First-principles data

Q: What does r2SCAN give for an In atom (bonded to 5 O; 2.57 Å from the defect) at an O vacancy holding two H (charge +2; as one H on metal and a hydroxyl; the missing O was bonded to 3 Zn; nearest metals Zn at 1.8 Å, Zn at 2.2 Å, Zn at 2.5 Å, Zn at 3.2 Å and In at 3.7 Å) in amorphous InGaZnO4 (cooled at 270 K/ps) (remark: not checked against measurements; a learned potential made the glass; without the cell's charged background, about 0.2 eV higher per unit of positive charge; with the core hole its sign may differ)?
A: The In 1s binding energy shift without final-state effects, relative to the In average in the defect-free film is 0.18 eV and the initial-state ΔBE(In 1s) vs. the same atom without the defect is 0.40 eV.